DFT results

W2SSe3 in P-6m2, P-6m2 order with 20% unlike pairs by HSE06@PBE => computed band gap 0.96 eV
orthorhombic GeSi15 in Amm2, -2.4% (010) biaxial strain by GFN1-xTB (tight binding) (remark: doubtful: the gap is so narrow that the bands may be crossed or inverted) => computed band gap 0.13 eV
defect chalcopyrite HgGa2Se4, uniaxial strain ε = +0.75% along [001] by GGA-PBE => computed band gap 1.05 eV [experiment: unstrained HgGa2Se4 (I-4): band gap = 1.95 eV (300 K, unpolarized, optical absorption)]
Pb2ZrTiO6 in I4mm, +0.75% biaxial strain in the (001) plane by PBEsol0 => computed band gap 3.97 eV